- hexagonal Cu5 In1 (P-62m): MACE-MPA-0 (machine-learned potential) volume 13.6 Å³ per atom